Computed values

crystal & symmetry & case & method & remark & defect formation enthalpy ΔHf [eV] \\
\hline
Mo2Ru3Co3 & P-6m2, hexagonal & neutral vacant Mo site (site 1 of 2), 24-atom cell, from the pure elements & r²SCAN & doubtful: the cells may be in different spin or electronic states, so their differences needn't come from the stated change & 2.35 \\
Y6In2CO & Fm-3m, cubic & neutral vacant In site, 30-atom cell, from the pure elements & PET-OMAD-S (machine-learned potential) & - & 3.47 \\
TiIrCuAl6 & P4mm, tetragonal & neutral Ti antisite on the Ir site, 36-atom cell, from the pure elements & rSCAN & doubtful: it includes the strain energy of another functional's geometry & 3.23 \\
HfRh2Ga & I4/mmm, tetragonal & neutral vacant Rh site, 32-atom cell, from the pure elements & HSE06 & doubtful: it includes the strain energy of another functional's geometry & 2.79 \\
Ga2B5N6As & Cm & neutral N vacancy (site 4 of 6), 42-atom cell, from the pure elements & MS1 & doubtful: it includes the strain energy of another functional's geometry & 2.03 \\
Ti6Cr2C3N5 & P1, triclinic & neutral vacant C site (site 2 of 3), 32-atom cell, from the pure elements & r²SCAN+rVV10 & doubtful: it includes the strain energy of another functional's geometry & 1.29 \\
TiTaRuAl5 & P4/mmm, tetragonal & neutral interstitial H, 32-atom cell, from the pure elements & r²SCAN & - & 0.24 \\
Hf3TaFe4 & P4/mmm, tetragonal & neutral vacant Hf site (site 1 of 2), 32-atom cell, from the pure elements & PET-OMat-S (machine-learned potential) & - & 3.76 \\
W3MoMn8 & P3m1, trigonal & neutral W antisite on the Mn site (site 1 of 4), 36-atom cell, from the pure elements & HSE06 & doubtful: it includes the strain energy of another functional's geometry & -1.32 \\
ScZrCoSi2 & C2/m, monoclinic & neutral Co antisite on the Zr site, 30-atom cell, from the pure elements & r²SCAN & - & 2.87 \\
pyrite-type RuSe2 & - & neutral Ru antisite on the Se site, 24-atom cell, Se-rich & LAK & doubtful: it includes the strain energy of another functional's geometry & 4.21 \\
Cd5S3Se2 & C2, monoclinic & neutral vacant Cd site (site 3 of 3), 30-atom cell, from the pure elements & PBEsol & doubtful & 3.82 \\